DFT results

BLYP run on FeCoPd2AsP (I212121) (remark: doubtful: it includes the strain energy of another functional's geometry) finished: mixing energy relative to FeCoPd2P2 and FeCoPd2As2 in the P-4m2 structure = 28.02 meV per atom